First-principles data

interstitial H in amorphous InGaZnO4 of low density (5.24 g/cm³), charge -1, with H bonded to In at 1.70 Å, and 2.36 Å from the nearest O
functional: r²SCAN
remark: a learned potential made the glass; this method's wavenumbers just missed their lab check
maximum harmonic vibrational wavenumber of H: 1887 1/cm
q_Bader(H): -0.25 e